TiZr3S4Se4 (P3m1, No. 156), [1-100] axis strained uniaxially by -1% by rev-vdW-DF2 → energy relative to the unstrained structure 0.883 meV atom⁻¹, uniaxial stress σ (positive in tension) -1.099 GPa
wurtzite ZnS (P6_3mc, No. 186), +1.5% (11-20) biaxial strain by Stillinger-Weber (force field) → energy relative to the unstrained structure 2.644 meV atom⁻¹, average in-plane stress (σ_xx + σ_yy)/2 (tensile > 0) 1.385 GPa